Simulation summary

At the r2SCAN meta-GGA level, AgAlSiTe2Se2 (C2) shows an atomic volume of 28 Å³ per atom.
At the MS1 level, SrYAuS3 (Cmcm) (remark: doubtful: it includes the strain energy of another functional's geometry) shows an enthalpy of formation of -1.7 eV atom⁻¹.